optB88-vdW//rev-vdW-DF2 predicts that H atom transfer from adsorbed CH3CCH3 to the Si-terminated C54-TiSi2(111) surface, leaving CH3CCH2* (remark: not checked against measurements) has a reaction energy (each species adsorbed separately) of -0.23 eV.